AlO8Sr4Ta (Cmmm, orthorhombic), (1 0 1) surface, AlO8Sr4Ta termination above AlO8Sr4Ta; r2SCAN; surface formation energy 1.25 J/m²
Ba2InSe5Y (Cmc2_1, orthorhombic), (0 1 0) surface, Se termination above InSe; r2SCAN+rVV10; surface formation energy 0.52 J/m²
Bi2O2S (I4/mmm), (103) surface, ending in O over Bi; r2SCAN; surface formation energy 0.46 J/m²
B2CFe2Y2 (C2/m, monoclinic), (2 0 -1) surface, B termination above Fe; r2SCAN; surface formation energy 2.08 J/m²
La3Pt4Ga4 (Immm), (011) surface, ending in LaGa over Pt; r2SCAN; surface formation energy 1.03 J/m²
indium monoselenide (Pnnm, orthorhombic), (1 0 0) surface, Se termination above In and Se; r2SCAN+rVV10; surface formation energy 0.56 J/m²
Ge3O8Zn2 (C2/m, monoclinic), (1 1 1) surface, O termination above GeO; r2SCAN; surface formation energy 0.99 J/m²
Bi3SSc5 (P6_3/mcm, hexagonal), (0001) surface, a half-occupied layer of Sc2S termination above Sc3Bi3; r2SCAN; surface formation energy 0.82 J/m²